First-principles data

Sc₂SiAs [Cmcm] / r2SCAN / ΔE_f -1.20 eV per atom
Sc₅Ga₂Sb₂ [Cmce] / r2SCAN / shear modulus 43 GPa / elastic modulus (E) 110 GPa
CaCuSn [P6₃/mmc] / r2SCAN / mass density 5.46 g/cc / formation energy with respect to competing phases 57 meV per atom / E_coh 3.52 eV per atom / density of states at the Fermi energy 0.49 per eV per atom
Ta5Ge3 [I4/mcm], (310) surface / r2SCAN / E_vac − E_F 4.45 eV
zinc-blende InP [F-43m] / r2SCAN / bulk modulus K 68 GPa; vs lab value: bulk modulus = 72.47 GPa
ilmenite-type MgSnO3 [R-3] / HSE06 / lattice thermal conductivity along the most conductive direction at 300 K from the Boltzmann transport equation with HSE06 13.26 W/(m K)
ordered Sc₀.₂₅Al₀.₇₅N [Cm] / DD-RSH-CAM / calculated VBM–CBM gap 5.64 eV
Li₂SnTeO₆ (101) surface [Pnn2] / r2SCAN / specific surface energy 0.99 J m-2
FeGeSi₃₀ [P1] / HSE06 / calculated VBM–CBM gap 1.22 eV
Y6Ir2O [P21/c] / r2SCAN / shear modulus 29 GPa / elastic modulus (E) 76 GPa
Ti₆Al₂C [P3̄m1] / r2SCAN / transport spin polarization (negative if minority spins dominate) 0.00 % / ħω_p (minimum over directions) 1.48 eV / ħω_p (largest principal component) 2.64 eV / electron mean free path–resistivity product λρ_0 25.2 10⁻¹⁶ Ω m² / resistivity × electron MFP, best axis 15.6 10⁻¹⁶ Ω m² / (ρλ)_max (worst axis) 36.5 10⁻¹⁶ Ω m²
Ti₃TaN [Pm] / r2SCAN / ΔE_f -0.80 eV per atom
BaSrTi₂O₆ [I4mm] / HSE06 / calculated VBM–CBM gap 3.34 eV; vs lab value: Ba0.5Sr0.5TiO3 (alloy, Pm-3m): optical gap = 3.2 eV (film, spin-coated at 8000 rpm on Si(100), annealed 850 C, reflectance Tauc plot)
Aurivillius-phase CaBi₂Ta₂O₉ [Cmc2₁] / HSE06 / HSE06 lattice thermal conductivity in the a direction at 300 K from the phonon BTE 0.92 W/(m K) / bb component of the lattice thermal conductivity tensor at 300 K (BTE with HSE06 force constants) 2.01 W/(m K) / κ_L along c at 300 K (HSE06, phonon BTE) 1.89 W/(m K) / thermal-conductivity-weighted median phonon mean free path at 300 K from HSE06 BTE calculations 2.4 nm / mean lattice contribution to the thermal conductivity at 300 K with all elements monoisotopic (Boltzmann equation, HSE06) 1.61 W/(m K) / four-phonon scattering fraction for heat-carrying phonons at 300 K (BTE, HSE06) 16.3 %
CaY₂O₄ [Pnma] / the RPA on two polymorphs (on r²SCAN's orbitals) / RPA energy relative to the other polymorph -3 meV per atom
C54 TiGe2 [Fddd] / r2SCAN / ΔE_f -0.40 eV per atom
Sr₃MoN₄ [C2/c] / Boltzmann equation in r²SCAN / coherence fraction κ_C/(κ_P + κ_C) at 300 K from r2SCAN BTE calculations 22.00 % / lattice thermal conductivity anisotropy ratio κ_max/κ_min at 300 K (BTE, r2SCAN) 1.29 / κ_lat along the lowest-conductivity axis (T = 300 K, BTE, r²SCAN) 1.62 W/(m K) / average relative linewidth ⟨Γ/ω⟩ at 300 K from the r2SCAN phonon Boltzmann equation 2.80 % / κ_l,avg at T = 300 K (r²SCAN) 1.78 W/(m K)
Lu₃NiRhIn₄ (123̄0) surface [P6̄], spin polarisation off / r²SCAN+rVV10 / specific surface energy 1.59 J m-2
Cs2Al2As2O7 [Imm2] / BSE on r²SCAN / linear dichroism in O K-edge XAS 1.36 Mb / BSE core-exciton binding energy of the first O K-edge peak 2.1 eV
Pr₂Tb₃Ga₄ [Pnma], wavelength: 633, thickness: 10 / r²SCAN+rVV10 / lowest plasma energy E_p over electric-field directions 1.00 eV / E_p,mid/E_p,max of the three principal plasma energies 0.81 / 633 nm reflectivity 54 % / LSPR quality factor −ε′/ε″ (λ = 633 nm) 0.32 / L* colour parameter 73 / colour coordinate a* 5
La2Te [Pnma] / r²SCAN+rVV10 (remark: the magnetic order is undecided) / largest local moment 0.24 μ_B / magnetization 0.00 T / spin polarization ratio at the Fermi energy (absolute value) 0.00 % / lowest energy among non-FM spin configurations, referenced to FM -2 meV per magnetic atom
Fe₂₁Al₂B₆ [Fm3̄m] / r2SCAN / largest local moment 3.05 μ_B / magnetization 1.91 T / spin polarization ratio at the Fermi energy (absolute value) 28 % / lowest energy among non-FM spin configurations, referenced to FM 47 meV per magnetic atom
Y₁₂Cu₅In [Immm] / Meep, on r²SCAN / image contrast of the mask's dense lines 95.0 % / mask-induced best-focus difference between two pitches 12.3 nm
Sb2OSe2 [C2/m], (100) surface / r²SCAN+rVV10 / ionisation energy 5.27 eV
β-TeO₃ / r²SCAN+rVV10 / ΔE_f -1.04 eV per atom; vs lab value: formation enthalpy = -83.6 kcal/mol
AgGa₃As₂Se₂ [P4̄m2] / r²SCAN+rVV10 / bulk modulus K 67 GPa
Sc₂O [P3̄m1] / r2SCAN / calculated VBM–CBM gap 0.00 eV
Sr₃In₄Al₂ [Cm] / r2SCAN / shear modulus 28 GPa / elastic modulus (E) 68 GPa
YBi3Se6 [R-3], (21-34) surface / r²SCAN+rVV10 / specific surface energy 0.46 J m-2
NbW₄ (101̄0) surface [R3̄m] / r2SCAN / specific surface energy 3.55 J m-2
MoAl4 [Cm], (041) surface / r2SCAN / specific surface energy 1.61 J m-2
Cs₂TeO₃ [P321] / HSE06 / volume per atom 27.2 Å³ per atom